Computed values

* a-InGaZnO4 cooled at a rate of 270 × 10¹² K/s, Ga atom (bonded to 5 O at 1.84 to 2.11 Å), defect-free, quenched sample 6: r2SCAN with semicore states (remark: such values missed their lab check; a learned potential made the glass; the sign means little, as η is near 1) ⁷¹Ga QCC (C_Q) 15.9 MHz